orthorhombic TiMoAgAl [Pmmm]; vdW-DF3-opt1; D(E) averaged from about 0.2 eV below to about 0.2 eV above EF: 0.529 states/eV per atom; average Fermi velocity: 3.186 10⁵ m/s
tetragonal NbCu2 [I4/mmm], same cell size and shape as NbPt2; HSEsol; D(E) averaged from about 0.2 eV below to about 0.2 eV above EF: 0.587 states/eV per atom; average Fermi velocity: 4.096 10⁵ m/s